Computed values

a-InGaZnO$_4$ (cooling rate 3 K/ps), In atom (bonded to 6 O at 2.11 to 2.39 Å), no defects, quench #7 | r2SCAN meta-GGA (remark: such values missed their lab check, which had only other elements; a learned potential made the glass) | indium-115 quadrupolar coupling C_Q: 244 MHz | EFG asymmetry parameter η: 0.26